Within r²SCAN, with a core hole, Ru3LiSi2 (space group I4/mmm, #139) (element: Si) is found to have an average Si 2p3/2 binding energy (core-hole method) of 99.08 eV and a largest Si 2p3/2 core-level shift between any two sites of 0.55 eV.